First-principles data

Calculations on neutral In on the Ti site in CHf$_{2}$In$_{2}$Ti$_{4}$ [I4/mmm, #139] (pure-element reservoirs, 36-atom supercell) with HSE06 hybrid DFT (remark: doubtful: it includes the strain energy of another functional's geometry) yield a formation energy E$_{f}$ of 1.18 eV. With DFT (PBEsol), we obtain for a neutral Nb-on-Ti antisite (site 1 of 3) in Ti3Ta2NbRu6 [P4mm] (24-atom cell, from the pure elements) a formation energy E$_{f}$ of 1.34 eV. Calculations on a neutral vacancy on the O sublattice in In$_{2}$OSc$_{6}$ [Fm-3m, #225] (pure-element reservoirs, 36-atom supercell) with DFT-LDA (remark: doubtful: it includes the strain energy of another functional's geometry) yield a formation energy E$_{f}$ of 6.92 eV. Calculations on a neutral Ag self-interstitial in AgAl$_{3}$Ba$_{2}$Zn$_{4}$ [P-4m2, #115] (pure-element reservoirs, 40-atom supercell) with DFT (PBEsol) yield a formation energy E$_{f}$ of 0.91 eV. With r2SCAN meta-GGA, we obtain for a neutral vacancy on the Pt sublattice (next to 10 Pt and 2 Sb) in Pt$_{7}$Sb [Fm-3m, #225] (Pt-rich limit, 32-atom supercell) a formation energy E$_{f}$ of 0.31 eV. Calculations on a neutral vacancy on the Pt sublattice (site 5 of 5) in Mg$_{3}$Pt$_{12}$W [P4/mmm, #123] (pure-element reservoirs, 32-atom supercell) with r2SCAN meta-GGA yield a formation energy E$_{f}$ of 1.61 eV. With DFT (PBEsol), we obtain for a neutral Mg self-interstitial in Cd$_{3}$Mg$_{3}$S$_{4}$Te$_{2}$ [Cm, #8] (pure-element reservoirs, 36-atom supercell) (remark: doubtful: a label or description may not fit the structure that was computed) a formation energy E$_{f}$ of 0.77 eV. Calculations on a neutral vacancy on the Sr sublattice in AuBiSr [F-43m, #216] (pure-element reservoirs, 24-atom supercell) with HSE06 hybrid DFT (remark: doubtful: it includes the strain energy of another functional's geometry) yield a formation energy E$_{f}$ of 3.01 eV. With r2SCAN+D3(BJ), we obtain for neutral Sn on the Cu site in a sheet of Br$_{6}$Cu$_{2}$Sn (pure-element reservoirs, 36-atom supercell) (remark: doubtful: it includes the strain energy of another functional's geometry) a formation energy E$_{f}$ of -0.44 eV. Calculations on a neutral interstitial H atom in CuNi [R-3m, #166] (Ni-rich limit, 36-atom supercell) with PET-OMat-S (machine-learned potential) yield a formation energy E$_{f}$ of -0.08 eV. With TM, we obtain for a neutral Y self-interstitial in La$_{6}$S$_{8}$Y [I4/mmm, #139] (pure-element reservoirs, 30-atom supercell) (remark: doubtful: it includes the strain energy of another functional's geometry) a formation energy E$_{f}$ of -1.45 eV. Calculations on a neutral vacancy on the In sublattice in ordered InAs$_{0.25}$Sb$_{0.75}$ [I-42m, #121] (pure-element reservoirs, 32-atom supercell) with r2SCAN meta-GGA (remark: doubtful) yield a formation energy E$_{f}$ of 2.77 eV. With DFT (PBEsol), we obtain for a neutral vacancy on the S sublattice (site 2 of 3) in Ag$_{3}$GeS$_{4}$ [Pmn2$_{1}$, #31] (pure-element reservoirs, 32-atom supercell) a formation energy E$_{f}$ of 1.14 eV. Calculations on a neutral As vacancy (next to 3 Ni) in Sr2NiCuAs2 [P-6m2] (24-atom cell, from the pure elements) with DFT (PBEsol) yield a formation energy E$_{f}$ of 3.79 eV. Calculations on a neutral vacancy on the Zn sublattice (site 1 of 7) in ordered Mg$_{0.125}$Zn$_{0.875}$O [Cm, #8] (pure-element reservoirs, 32-atom supercell) with DFT (PBEsol) yield a formation energy E$_{f}$ of 5.60 eV. Calculations on a neutral vacancy on the Cu sublattice (13-fold site) in Cu$_{3}$Ta [P4/mmm, #123] (Cu-rich limit, 32-atom supercell) with DFT (PBEsol) yield a formation energy E$_{f}$ of 1.46 eV.